Simulation summary

1. ThHfTe5 in P21/m: r2SCAN+rVV10 atomic volume 33.8 Å^3/atom
2. BRh3Ti in Pm-3m, no. 221: r2SCAN magnetization M 0.00 μB per atom
3. NaH2P3O6F6 in C2/c: PBE0 theoretical direct gap Eg^dir 8.40 eV, ρ 1.59 g/cm³
4. Fe4MnSi3 in Im-3m, no. 229: r2SCAN ρ 7.25 g/cm³, decomposition energy (negative if stable) 40 meV/atom, cohesive energy (E_coh) 4.73 eV atom⁻¹, electronic DOS g(EF) 0.27 per eV per atom